Simulation summary

Formula & Space group & Functional & Remark & Energy of mixing from SnGeO4 and SnSiO4 in the Pmmm structure [meV/atom] \\
\hline
Sn₂SiGeO₈ & #47 & LDA & doubtful: it includes the strain energy of another functional's geometry & -1.717 \\